## B4 zinc(II) oxide, Br dopant on an O site (Br$_\text{O}$), defect charge +1, concentration 1e20 cm⁻³, carrier-phonon scattering not included
HSE06 (partly with r²SCAN force constants) + T-matrix and Boltzmann transport results
remark: the same calculation in r2SCAN missed its lab check on dopants that give free carriers; the defect's scattering is probably a little low
mean phonon-defect scattering rate (1.5 THz): 5.6 ns⁻¹
mean phonon-defect scattering rate (2 THz): 77 ns⁻¹
mean phonon-defect scattering rate (3 THz): 58 ns⁻¹
mean phonon-defect scattering rate (4 THz): 61 ns⁻¹

## indium gallium zinc oxide (ZnInGaO$_4$) (space group R3m), interstitial H (H$_\text{i}$), ordered model, q = +1, n$_{def}$ = 1×10²⁰ cm⁻³, without phonon-carrier scattering
HSE06 (partly with r²SCAN force constants) + T-matrix and Boltzmann transport results
remark: the same calculation in r2SCAN missed its lab check on dopants that give free carriers; the defect's scattering is probably a little low; the real, disordered material conducts heat much less well; rough, as an atom is too loosely held to be harmonic
mean phonon-defect scattering rate (1.5 THz): 12 ns⁻¹

## monoclinic gallia, S dopant on an O site (S$_\text{O}$), O site of threefold coordination with two octahedrally coordinated Ga neighbors, +2 charge state, S displaced off the site, without scattering by free carriers, defect density 1×10^20 cm^-3
r²SCAN + T-matrix and Boltzmann transport results
remark: this method missed its lab check on dopants that give free carriers; the defect's scattering is probably a little low
mean phonon-defect scattering rate (1.5 THz): 4.6 ns⁻¹
mean phonon-defect scattering rate (2 THz): 20 ns⁻¹
mean phonon-defect scattering rate (3 THz): 88 ns⁻¹
mean phonon-defect scattering rate (4 THz): 110 ns⁻¹
mean phonon-defect scattering rate (6 THz): 130 ns⁻¹

## BN (space group F-43m), interstitial C, charge -1, 1 unpaired electron, no free-carrier scattering, 1e20 defects/cm³
PBEsol (partly with r²SCAN force constants) + T-matrix and Boltzmann transport results
remark: the same calculation in r2SCAN missed its lab check on dopants that give free carriers; the defect's scattering is probably a little low; leaves out scattering by the defect's spin or reorientation; from a small supercell, whose images affect the defect strongly
mean phonon-defect scattering rate (3 THz): 0.50 ns⁻¹
mean phonon-defect scattering rate (4 THz): 2.0 ns⁻¹
mean phonon-defect scattering rate (6 THz): 36 ns⁻¹
mean phonon-defect scattering rate (8 THz): 150 ns⁻¹
mean phonon-defect scattering rate (12 THz): 130 ns⁻¹
mean phonon-defect scattering rate (16 THz): 120 ns⁻¹

## beta-silicon nitride, interstitial Pt (Pt$_\text{i}$), N$_{defect}$ = 1E+20 cm-3, zero defect charge
HSE06 (partly with r²SCAN force constants) + T-matrix and Boltzmann transport results
remark: the same calculation in r2SCAN missed its lab check; the change in the bonds probably reaches beyond the atoms calculated; this method makes the pure crystal's conductivity far too high
mean phonon-defect scattering rate (2 THz): 200 ns⁻¹
mean phonon-defect scattering rate (3 THz): 16 ns⁻¹
mean phonon-defect scattering rate (4 THz): 12 ns⁻¹
mean phonon-defect scattering rate (6 THz): 36 ns⁻¹
mean phonon-defect scattering rate (8 THz): 95 ns⁻¹
mean phonon-defect scattering rate (12 THz): 75 ns⁻¹